Calculated properties

crystal & system & functional & remark & transition level above valence band of amorphous Si3N4 (+2/+1) [eV] & transition level above valence band of amorphous Si3N4 (+1/0) [eV] \\
\hline
O vacancy near the interface of SiO2 on Si3N4 (model 2) & 0.6 Å into the amorphous SiO2 from interface 1, at a site bonded to 2 Si & HISS & one site in one model; a metastable level in HSE06; the same calculation in HSE06 missed its lab check & 1.20 & 1.14 \\